Computed values

| formula | space group | functional | result |
|---|---|---|---|
| MgMn₂Ga₂ | P4/mbm | DFT-r2SCAN | Bader volume averaged over Mg sites 6.7 Å^3; Bader volume averaged over Mn sites 16.0 Å^3; Bader volume averaged over Ga sites 19.5 Å^3 |
| Ca₃Ni₂Pd₇ | R3̄m | DFT-r2SCAN | Ca 3d partial density of states at the Fermi level per eV per Ca atom 0.14; Ni 3d partial density of states at the Fermi level per eV per Ni atom 0.98; Pd 4d partial density of states at the Fermi level per eV per Pd atom 0.38 |